Computed values

transition-state theory on HSE06-D3(BJ)//r²SCAN+rVV10 run on non-crystalline HfO2 with 6.7 surface OH groups per square nanometer, reaction O-H* + Hf(MeCp)2Me2 → O-Hf(MeCp)2Me* + CH4 (Hf(MeCp)2Me2 = dimethylbis(methylcyclopentadienyl)hafnium), 1.19 nm² supercell, gas pressure 10 Pa (remark: r2SCAN+rVV10 missed its lab check on sticking probabilities; a higher saddle may lie on the way; an approximate top, which may be no true saddle; one patch of a glass that a learned potential made) finished: log10(k_−1/s⁻¹) for the reverse step at 250 °C = -10.9, log10 of the reactive uptake coefficient at 250 °C = -1.5